Calculated properties

BaYCuTe2Se [Cmcm], Mg on Y's site, in the growth that favours it most / r2SCAN+rVV10 with HSE06 band edges / defect formation energy ΔHD,q (q = 0, EF = EV) 1.05 eV / defect formation energy ΔHD,q (q = -1, EF = EV) 1.08 eV